transition-state theory on rev-vdW-DF2//r²SCAN+rVV10 run on a-SiO₂ with an OH site density of 4.1 sites/nm², reaction W(CO)6 → W(CO)5* + CO, 1.45 nm² cell, gas at 10 Pa (remark: this method missed its lab check on sticking probabilities; one patch of a glass that a learned potential made; the slab has a lower form) finished: Arrhenius activation energy of the surface reaction starting from the adsorbed state at 250 °C = 1.34 eV, log10 of the rate constant from the adsorbed state in s⁻¹ at 250 °C = 0.3, log10 of the rate constant of the reverse reaction in s⁻¹ at 250 °C = 9.1, base-10 logarithm of the reactive sticking coefficient, 250 °C = -12.2